Calculated properties

DFT-r2SCAN gives cadmium diffusion by exchange with a vacancy in RuAl (Pm-3m) (Al-substitutional, in a pair with V_Al, rich limits at Δμi = 0 or zero vacancy formation energy, whichever is reached first, without other compounds) (remark: this method missed its lab check; a structure wasn't relaxed in its final electronic state; an upper bound; the vacancy wasn't relaxed in its final electronic state; diffusion in real samples may be far faster) a diffusion activation energy at the equilibrium vacancy concentration under Ru-rich conditions of 5.47 eV and a diffusion activation energy at the equilibrium vacancy concentration under Al-rich conditions of 6.90 eV.

optB86b-vdW on r2SCAN geometries predicts that lithium diffusion by exchange with a vacancy in ScAl (Pm-3m) (Al-substitutional, in a pair with V_Al, rich limits at Δμi = 0 or zero vacancy formation energy, whichever is reached first, without other compounds) (remark: the same calculation in r2SCAN missed its lab check; the whole cell distorts, so it may depend on the cell's size; an upper bound; diffusion in real samples may be far faster) has a diffusion activation energy at the equilibrium vacancy concentration under Sc-rich conditions of 3.20 eV and a diffusion activation energy at the equilibrium vacancy concentration under Al-rich conditions of 4.15 eV.

DFT-r2SCAN predicts that rhodium diffusion by exchange with a vacancy in Ni2Al3 (P-3m1) (Al-substitutional, in a pair with V_Al, rich limits at Δμi = 0 or zero vacancy formation energy, whichever is reached first, without other compounds) (remark: this method missed its lab check; diffusion in real samples may be far faster) has a diffusion activation energy at the equilibrium vacancy concentration under Ni-rich conditions of 3.16 eV and a diffusion activation energy at the equilibrium vacancy concentration under Al-rich conditions of 4.23 eV.

PBEsol on r2SCAN geometries gives yttrium diffusion by exchange with a vacancy in Nb (Im-3m) (on the Nb sublattice, in a pair with one Nb vacancy) (remark: the same calculation in r2SCAN missed its lab check on differences between solutes) an activation energy of diffusion with equilibrium vacancies of 2.85 eV and a Q at fixed vacancy concentration of -0.01 eV.

optB86b-vdW on r2SCAN geometries predicts that osmium diffusion by exchange with a vacancy in Hf (P63/mmc) (on the Hf sublattice, in a pair with one Hf vacancy) (remark: the same calculation in r2SCAN missed its lab check on differences between solutes) has an activation energy of diffusion with equilibrium vacancies of 3.12 eV and a Q at fixed vacancy concentration of 0.80 eV.

DFT-r2SCAN predicts that Ni migration by the vacancy mechanism in ZrSi2 (Cmcm) (on Zr's site, paired with a vacancy of Zr, axes c < a < b, rich limits set by the pure elements or spontaneous vacancies, ignoring other compounds) (remark: this method missed its lab check; diffusion in real samples may be far faster) has a diffusion activation energy at the equilibrium vacancy concentration under Zr-rich conditions of 6.31 eV and a diffusion activation energy at the equilibrium vacancy concentration under Si-rich conditions of 4.73 eV.

RPBE on r2SCAN geometries gives ruthenium diffusion by exchange with a vacancy in Mo3Al (Pm-3n) (Mo-substitutional, in a pair with V_Mo, rich limits at Δμi = 0 or zero vacancy formation energy, whichever is reached first, without other compounds) (remark: the same calculation in r2SCAN missed its lab check; an upper bound; diffusion in real samples may be far faster) a diffusion activation energy at the equilibrium vacancy concentration under Mo-rich conditions of 5.86 eV and a diffusion activation energy at the equilibrium vacancy concentration under Al-rich conditions of 5.55 eV.

optB86b-vdW on r2SCAN geometries predicts that Ga migration by the vacancy mechanism in IrSi (Pnma) (on Si's site, paired with a vacancy of Si, axes b < a < c, rich limits set by the pure elements or spontaneous vacancies, ignoring other compounds) (remark: the same calculation in r2SCAN missed its lab check; diffusion in real samples may be far faster) has a diffusion activation energy at the equilibrium vacancy concentration under Ir-rich conditions of 3.18 eV and a diffusion activation energy at the equilibrium vacancy concentration under Si-rich conditions of 4.48 eV.

optB86b-vdW on r2SCAN geometries predicts that magnesium diffusion by exchange with a vacancy in MoC (P-6m2) (Mo-substitutional, in a pair with V_Mo, rich limits at Δμi = 0 or zero vacancy formation energy, whichever is reached first, without other compounds) (remark: the same calculation in r2SCAN missed its lab check; diffusion in real samples may be far faster) has a diffusion activation energy at the equilibrium vacancy concentration under Mo-rich conditions of 8.48 eV and a diffusion activation energy at the equilibrium vacancy concentration under C-rich conditions of 8.03 eV.

DFT-r2SCAN gives manganese diffusion by exchange with a vacancy in MoP (P-6m2) (Mo-substitutional, in a pair with V_Mo, rich limits at Δμi = 0 or zero vacancy formation energy, whichever is reached first, without other compounds) (remark: this method missed its lab check; diffusion in real samples may be far faster) a diffusion activation energy at the equilibrium vacancy concentration under Mo-rich conditions of 6.04 eV and a diffusion activation energy at the equilibrium vacancy concentration under P-rich conditions of 4.63 eV.

DFT-r2SCAN gives titanium diffusion by exchange with a vacancy in RuSi (Pm-3m) (Si-substitutional, in a pair with V_Si, rich limits at Δμi = 0 or zero vacancy formation energy, whichever is reached first, without other compounds) (remark: this method missed its lab check; diffusion in real samples may be far faster) a diffusion activation energy at the equilibrium vacancy concentration under Ru-rich conditions of 4.04 eV and a diffusion activation energy at the equilibrium vacancy concentration under Si-rich conditions of 4.31 eV.

optB86b-vdW on r2SCAN geometries predicts that yttrium diffusion by exchange with a vacancy in HfB2 (P6/mmm) (Hf-substitutional, in a pair with V_Hf, rich limits at Δμi = 0 or zero vacancy formation energy, whichever is reached first, without other compounds) (remark: the same calculation in r2SCAN missed its lab check; may not be converged with the cell's size; diffusion in real samples may be far faster) has a diffusion activation energy at the equilibrium vacancy concentration under Hf-rich conditions of 11.34 eV and a diffusion activation energy at the equilibrium vacancy concentration under B-rich conditions of 8.21 eV.

PBEsol on r2SCAN geometries gives Be migration by the vacancy mechanism in WC (P-6m2) (on C's site, paired with a vacancy of C, rich limits set by the pure elements or spontaneous vacancies, ignoring other compounds) (remark: the same calculation in r2SCAN missed its lab check; diffusion in real samples may be far faster) a diffusion activation energy at the equilibrium vacancy concentration under W-rich conditions of 4.79 eV and a diffusion activation energy at the equilibrium vacancy concentration under C-rich conditions of 5.28 eV.

DFT-r2SCAN gives Pt migration by the vacancy mechanism in NiSi (Pnma) (starting from Pt on Si's site and a vacancy of Si, whose lowest pair has Pt moved to Ni's site, axes b < a < c, rich limits set by the pure elements or spontaneous vacancies, ignoring other compounds) (remark: this method missed its lab check; may not be converged with the cell's size; diffusion in real samples may be far faster) a diffusion activation energy at the equilibrium vacancy concentration under Ni-rich conditions of 1.74 eV and a diffusion activation energy at the equilibrium vacancy concentration under Si-rich conditions of 2.69 eV.

DFT-r2SCAN gives Si migration by the vacancy mechanism in TaN (P-62m) (on Ta's site, paired with a vacancy of Ta, rich limits set by the pure elements or spontaneous vacancies, ignoring other compounds) (remark: this method missed its lab check; may not be converged with the cell's size; diffusion in real samples may be far faster) a diffusion activation energy at the equilibrium vacancy concentration under Ta-rich conditions of 7.00 eV and a diffusion activation energy at the equilibrium vacancy concentration under N-rich conditions of 4.30 eV.

RPBE on r2SCAN geometries gives hafnium diffusion by exchange with a vacancy in IrO2 (P42/mnm) (Ir-substitutional, in a pair with V_Ir, rich limits at Δμi = 0 or zero vacancy formation energy, whichever is reached first, without other compounds) (remark: the same calculation in r2SCAN missed its lab check; a structure wasn't relaxed in its final electronic state; diffusion in real samples may be far faster) a diffusion activation energy at the equilibrium vacancy concentration under Ir-rich conditions of 6.26 eV and a diffusion activation energy at the equilibrium vacancy concentration under O-rich conditions of 4.44 eV.